Simulation summary

We ran a collision-limit estimate on ωB97M-V//PBE0-D3(BJ) on the gas-phase reaction VO(OH)3 → VO(OH)2 + OH (remark: not checked against measurements; unsure, as CCSD(T) disagrees) and found that its maximum possible log10 k∞ at 200 °C, k∞ in s⁻¹ is -22.6, its maximum possible log10 k∞ at 300 °C, k∞ in s⁻¹ is -15.4 and its maximum possible log10 k∞ at 400 °C, k∞ in s⁻¹ is -10.4.
When the gas-phase reaction GaH2(OH) → GaH(OH) + H is calculated with a collision-limit estimate on r²SCAN-D4//PBE0-D3(BJ) (remark: not checked against measurements), the maximum possible log10 k∞ at 200 °C, k∞ in s⁻¹ is -18.5, the maximum possible log10 k∞ at 300 °C, k∞ in s⁻¹ is -12.4 and the maximum possible log10 k∞ at 400 °C, k∞ in s⁻¹ is -8.0.
We ran a collision-limit estimate on CCSD(T)//PBE0-D3(BJ) on the gas-phase reaction Si(NMe2)3(OEt) → Si(NMe2)3 + OEt (remark: not checked against measurements) and found that its maximum possible log10 k∞ at 200 °C, k∞ in s⁻¹ is -35.6, its maximum possible log10 k∞ at 300 °C, k∞ in s⁻¹ is -25.7 and its maximum possible log10 k∞ at 400 °C, k∞ in s⁻¹ is -18.7.
When the gas-phase reaction B(nBu)Cl2 → BCl2 + nBu is calculated with a collision-limit estimate on ωB97M(2)//PBE0-D3(BJ) (remark: not checked against measurements), the maximum possible log10 k∞ at 200 °C, k∞ in s⁻¹ is -28.5, the maximum possible log10 k∞ at 300 °C, k∞ in s⁻¹ is -20.0 and the maximum possible log10 k∞ at 400 °C, k∞ in s⁻¹ is -14.0.
When the gas-phase reaction Ta(GeH3)Cl4 → TaCl4 + GeH3 is calculated with a collision-limit estimate on r²SCAN-D4//PBE0-D3(BJ) (remark: not checked against measurements), the maximum possible log10 k∞ at 200 °C, k∞ in s⁻¹ is -1.1, the maximum possible log10 k∞ at 300 °C, k∞ in s⁻¹ is 2.2 and the maximum possible log10 k∞ at 400 °C, k∞ in s⁻¹ is 4.4.
When the gas-phase reaction Mo(NtBu)2H2 → Mo(NtBu)2H + H is calculated with a collision-limit estimate on ωB97M(2)//PBE0-D3(BJ) (remark: not checked against measurements), the maximum possible log10 k∞ at 200 °C, k∞ in s⁻¹ is -16.6, the maximum possible log10 k∞ at 300 °C, k∞ in s⁻¹ is -10.7 and the maximum possible log10 k∞ at 400 °C, k∞ in s⁻¹ is -6.6.
When the gas-phase reaction SiHBr3 → SiHBr2 + Br is calculated with a collision-limit estimate on r²SCAN-D4//PBE0-D3(BJ) (remark: not checked against measurements), the maximum possible log10 k∞ at 200 °C, k∞ in s⁻¹ is -23.0, the maximum possible log10 k∞ at 300 °C, k∞ in s⁻¹ is -15.9 and the maximum possible log10 k∞ at 400 °C, k∞ in s⁻¹ is -11.0.
We ran a collision-limit estimate on PBE0-D3(BJ) on the gas-phase reaction HfCl2(OiPr)2 → HfCl(OiPr)2 + Cl (remark: not checked against measurements) and found that its maximum possible log10 k∞ at 200 °C, k∞ in s⁻¹ is -39.5, its maximum possible log10 k∞ at 300 °C, k∞ in s⁻¹ is -29.7 and its maximum possible log10 k∞ at 400 °C, k∞ in s⁻¹ is -22.7.
We ran a collision-limit estimate on r²SCAN-D4//PBE0-D3(BJ) on the gas-phase reaction ZnEt2 → ZnEt + Et (remark: not checked against measurements) and found that its maximum possible log10 k∞ at 200 °C, k∞ in s⁻¹ is -8.2, its maximum possible log10 k∞ at 300 °C, k∞ in s⁻¹ is -3.4 and its maximum possible log10 k∞ at 400 °C, k∞ in s⁻¹ is 0.0.
When the gas-phase reaction InEt2(hmds) → InEt2 + hmds (hmds: bis(trimethylsilyl)amido) is calculated with a collision-limit estimate on PBE0-D3(BJ) (remark: not checked against measurements), the maximum possible log10 k∞ at 200 °C, k∞ in s⁻¹ is -16.2, the maximum possible log10 k∞ at 300 °C, k∞ in s⁻¹ is -9.6 and the maximum possible log10 k∞ at 400 °C, k∞ in s⁻¹ is -5.0.
We ran a collision-limit estimate on CCSD(T)//PBE0-D3(BJ) on the gas-phase reaction AlCl2Br → AlClBr + Cl (remark: not checked against measurements) and found that its maximum possible log10 k∞ at 200 °C, k∞ in s⁻¹ is -35.5, its maximum possible log10 k∞ at 300 °C, k∞ in s⁻¹ is -26.3 and its maximum possible log10 k∞ at 400 °C, k∞ in s⁻¹ is -19.9.
We ran a collision-limit estimate on ωB97M-V//PBE0-D3(BJ) on the gas-phase reaction Cu(acac)(NMe3) → Cu(acac) + NMe3 (acac: acetylacetonato) (remark: not checked against measurements) and found that its maximum possible log10 k∞ at 200 °C, k∞ in s⁻¹ is 5.0, its maximum possible log10 k∞ at 300 °C, k∞ in s⁻¹ is 7.3 and its maximum possible log10 k∞ at 400 °C, k∞ in s⁻¹ is 9.0.
We ran a collision-limit estimate on r²SCAN-D4//PBE0-D3(BJ) on the gas-phase reaction Y(iBu)Cl2 → YCl2 + iBu (remark: not checked against measurements) and found that its maximum possible log10 k∞ at 200 °C, k∞ in s⁻¹ is -9.8, its maximum possible log10 k∞ at 300 °C, k∞ in s⁻¹ is -4.7 and its maximum possible log10 k∞ at 400 °C, k∞ in s⁻¹ is -1.0.
We ran a collision-limit estimate on PBE0-D3(BJ) on the gas-phase reaction GeMe(OH)3 → GeMe(OH)2 + OH (remark: not checked against measurements) and found that its maximum possible log10 k∞ at 200 °C, k∞ in s⁻¹ is -28.8, its maximum possible log10 k∞ at 300 °C, k∞ in s⁻¹ is -20.5 and its maximum possible log10 k∞ at 400 °C, k∞ in s⁻¹ is -14.7.
When the gas-phase reaction ZrF4(OMe2) → ZrF4 + Me2O is calculated with a collision-limit estimate on r²SCAN-D4//PBE0-D3(BJ) (remark: not checked against measurements), the maximum possible log10 k∞ at 200 °C, k∞ in s⁻¹ is 8.5, the maximum possible log10 k∞ at 300 °C, k∞ in s⁻¹ is 10.1 and the maximum possible log10 k∞ at 400 °C, k∞ in s⁻¹ is 11.1.
When the gas-phase reaction Al(SiH3)Cl2 → Al(SiH3)Cl + Cl is calculated with a collision-limit estimate on ωB97M-V//PBE0-D3(BJ) (remark: not checked against measurements), the maximum possible log10 k∞ at 200 °C, k∞ in s⁻¹ is -36.5, the maximum possible log10 k∞ at 300 °C, k∞ in s⁻¹ is -27.1 and the maximum possible log10 k∞ at 400 °C, k∞ in s⁻¹ is -20.5.